AM05 run on hexagonal HfMgB₄ (P6/mmm, hexagonal), (1,1) superlattice finished: ρλ product along [001] = 14.88 10⁻¹⁶ Ω m²
GGA-PBEsol run on trigonal ordered Ga₀.₇₅Al₀.₂₅As₀.₅Sb₀.₅ (P3m1, trigonal) finished: bulk modulus K = 59 GPa
r²SCAN run on In3AlGaSb5 (Cm) finished: E_form = -0.24 eV per atom
r²SCAN run on rhombohedral ordered Ga₀.₄Sc₀.₆N (R3m, rhombohedral) finished: calculated direct gap E_g,dir = 2.664 eV